When trigonal La3Bi2Se (No. 164) is calculated with G₀W₀@r2SCAN, the excited-electron lifetime at 2 eV from one-shot GW is 5.6 fs, the electron IMFP at 2 eV (G0W0) is 0.3 nm, the electron IMFP at 5 eV (G0W0) is 0.6 nm, the inelastic lifetime τ of 2 eV holes in the G0W0 approximation is 9.0 fs and the hole λ_inel (2 eV, G₀W₀) is 1.84 nm.
We ran G₀W₀@r2SCAN on tetragonal Nb2Si (No. 140) and found that its excited-electron lifetime at 2 eV from one-shot GW is 6.4 fs, its electron IMFP at 2 eV (G0W0) is 2.6 nm, its electron IMFP at 5 eV (G0W0) is 0.6 nm, its inelastic lifetime τ of 2 eV holes in the G0W0 approximation is 6.4 fs and its hole λ_inel (2 eV, G₀W₀) is 1.5 nm.
When trigonal ZrAl4C4 (No. 164) is calculated with G₀W₀@r2SCAN, the excited-electron lifetime at 2 eV from one-shot GW is 9.0 fs, the electron IMFP at 2 eV (G0W0) is 4.8 nm, the electron IMFP at 5 eV (G0W0) is 1.3 nm, the inelastic lifetime τ of 2 eV holes in the G0W0 approximation is 3.8 fs and the hole λ_inel (2 eV, G₀W₀) is 1.4 nm.
We ran G₀W₀@r2SCAN on monoclinic MgBi2 (No. 12) and found that its excited-electron lifetime at 2 eV from one-shot GW is 8.6 fs, its electron IMFP at 2 eV (G0W0) is 6.6 nm, its electron IMFP at 5 eV (G0W0) is 1.7 nm, its inelastic lifetime τ of 2 eV holes in the G0W0 approximation is 6.0 fs and its hole λ_inel (2 eV, G₀W₀) is 4.5 nm.
When monoclinic Hf8C3N4 (No. 12) is calculated with G₀W₀@r2SCAN, the excited-electron lifetime at 2 eV from one-shot GW is 8.5 fs, the electron IMFP at 2 eV (G0W0) is 4.9 nm, the electron IMFP at 5 eV (G0W0) is 0.9 nm, the inelastic lifetime τ of 2 eV holes in the G0W0 approximation is 11.3 fs and the hole λ_inel (2 eV, G₀W₀) is 2.8 nm.
When rhombohedral AlB (No. 160) is calculated with G₀W₀@r2SCAN, the excited-electron lifetime at 2 eV from one-shot GW is 10.2 fs, the electron IMFP at 2 eV (G0W0) is 13.4 nm, the electron IMFP at 5 eV (G0W0) is 2.8 nm, the inelastic lifetime τ of 2 eV holes in the G0W0 approximation is 12.5 fs and the hole λ_inel (2 eV, G₀W₀) is 13.2 nm.
When monoclinic Bi3Te2Se2 (No. 12) is calculated with G₀W₀@r2SCAN, the excited-electron lifetime at 2 eV from one-shot GW is 5.1 fs, the electron IMFP at 2 eV (G0W0) is 2.7 nm, the electron IMFP at 5 eV (G0W0) is 2.24 nm, the inelastic lifetime τ of 2 eV holes in the G0W0 approximation is 16.5 fs and the hole λ_inel (2 eV, G₀W₀) is 5.3 nm.
We ran G₀W₀@r2SCAN on L12 Mg3In (Pm-3m) and found that its excited-electron lifetime at 2 eV from one-shot GW is 8.9 fs, its electron IMFP at 2 eV (G0W0) is 11.7 nm, its electron IMFP at 5 eV (G0W0) is 2.6 nm, its inelastic lifetime τ of 2 eV holes in the G0W0 approximation is 6.6 fs and its hole λ_inel (2 eV, G₀W₀) is 7.6 nm.
We ran G₀W₀@r2SCAN on B2 ScAl and found that its excited-electron lifetime at 2 eV from one-shot GW is 3.5 fs, its electron IMFP at 2 eV (G0W0) is 1.2 nm, its electron IMFP at 5 eV (G0W0) is 0.5 nm, its inelastic lifetime τ of 2 eV holes in the G0W0 approximation is 6.0 fs and its hole λ_inel (2 eV, G₀W₀) is 3.6 nm.
When hexagonal Ti3SiN2 (No. 194) is calculated with G₀W₀@r2SCAN, the excited-electron lifetime at 2 eV from one-shot GW is 3.8 fs, the electron IMFP at 2 eV (G0W0) is 0.8 nm, the electron IMFP at 5 eV (G0W0) is 0.3 nm, the inelastic lifetime τ of 2 eV holes in the G0W0 approximation is 6.0 fs and the hole λ_inel (2 eV, G₀W₀) is 3.1 nm.
When Y4GeN3 (P63/mmc) is calculated with G₀W₀@r2SCAN, the excited-electron lifetime at 2 eV from one-shot GW is 6.6 fs, the electron IMFP at 2 eV (G0W0) is 2.7 nm, the electron IMFP at 5 eV (G0W0) is 0.8 nm, the inelastic lifetime τ of 2 eV holes in the G0W0 approximation is 11.9 fs and the hole λ_inel (2 eV, G₀W₀) is 3.14 nm.
When hexagonal Lu2InC (No. 194) is calculated with G₀W₀@r2SCAN, the excited-electron lifetime at 2 eV from one-shot GW is 6.7 fs, the electron IMFP at 2 eV (G0W0) is 4.4 nm, the electron IMFP at 5 eV (G0W0) is 0.9 nm, the inelastic lifetime τ of 2 eV holes in the G0W0 approximation is 4.2 fs and the hole λ_inel (2 eV, G₀W₀) is 1.4 nm.